Computed values

We ran r²SCAN+rVV10 on a 3-atom Re cluster on bare CoSi2(111), ending in a Si-Co-Si trilayer (lowest form found, unreacted with the surface) (remark: this method missed its lab check; rests on an intact structure that is metastable against reacting with the surface) and found that its island binding energy per atom with respect to well-separated adatoms (> 0 if bound) is -1.11 eV, its energy cost of splitting off one atom as an isolated adatom is 0.48 eV, its E_f/atom, referenced to the bulk metal is 1.59 eV and its cohesive energy per atom of the adsorbed cluster, including its bonding to the surface, vs. free atoms (positive = bound) is 6.37 eV.